Crystal; Symmetry; System; Method; Remark; Result
Fe2Ga; P-3m1; -; HSE; -; volume per atom 12.9 Å³/atom
Mn6BSi2; P-62m, no. 189; spin-unpolarized; r²SCAN; doubtful: two programs disagree under PBEsol; "spectral reflectance at 589 nm 57.22 %; optical extinction coefficient at a wavelength of 589 nm 3.397"
Hf5In11; P4mm, no. 99; lattice fixed to that of Ti5In11; mBEEF; -; DOS near EF (about ±0.4 eV) 0.358 states/eV per atom
Zr3TaAu8; Immm; on the lattice of TaNb3Au8; GGA-PBEsol; -; calculated E_gap 0.00 eV
LaCuAuSn2; I-4m2, no. 119; -; vdW-DF3-opt1; -; heat of formation -0.51 eV per atom
SnSi5C6; P-4m2, no. 115; -; GFN1-xTB (tight binding); -; "hole conductivity effective mass (directional harmonic mean) 0.804 m_0; arithmetic mean of the Voigt and Reuss shear moduli 122.6 GPa; Young's modulus E in the Hill approximation 304.8 GPa; elastic stiffness coefficient c11 409.9 GPa; elastic stiffness coefficient c12 57.61 GPa"
Sc3HfAg4; I4/mmm, no. 139; 42% unlike-species pairs, I4/mmm ordering; PET-OMat-S (machine-learned potential); -; volume per atom 20.2 Å³/atom
CrPt2Cd; P4/mmm, no. 123; +1.2% strain applied along the [110] axis; HSE; doubtful: the run may have ended in a false, metastable or unconverged electronic or spin state; "DOS near EF (about ±0.4 eV) 0.508 states/eV per atom; max. atomic spin moment ms 3.324 μ_B"
TiMo3N4; P2/m, no. 10; biaxial ε∥ = +1.5%, (001) plane; GGA-PBEsol; -; calculated E_gap 0.00 eV
XeCl2; I4/mmm, no. 139; -; SevenNet-0+D3(BJ) (machine-learned potential); doubtful: it relaxed to a cell whose proportions differ from the given one's by over 8%; volume per atom 42.0 Å³/atom
Y2Si2O7; P21/m; -; MS2; -; calculated E_gap 5.63 eV
CTe2; Pbcn; at 1.5 GPa; PET-OMat-S+D3(BJ) (machine-learned potential); -; lowest zone-centre optic mode frequency (negative when imaginary) 23.62 1/cm
TiTe2; -; 2D sheet; GGA-PBEsol; without LO-TO splitting; highest phonon wavenumber at q = 0 (without LO–TO splitting) 277 1/cm
AlGaV2O8; Cm, no. 8; -; r²SCAN; -; heat of formation -2.61 eV per atom
Nb2Ir3Ru3; P-3m1, no. 164; -; GGA-PBEsol; -; "elastic stiffness coefficient c33 582.6 GPa; elastic stiffness coefficient c44 159.8 GPa; Poisson's ratio (Voigt–Reuss–Hill average) 0.282; aggregate compressional wave velocity VP 5.902 km s⁻¹; vt (polycrystal) 3.250 km s⁻¹; Debye temperature ΘD from the average sound velocity 442.7 K"
Mg2Zr2AgPdIn2; P-4m2, no. 115; -; GGA-PBEsol; -; "spectral reflectance at 589 nm 47.78 %; index of refraction at 589 nm 2.971; optical extinction coefficient at a wavelength of 589 nm 2.644; index of refraction at 193 nm 1.056; optical extinction coefficient at a wavelength of 193 nm 2.538"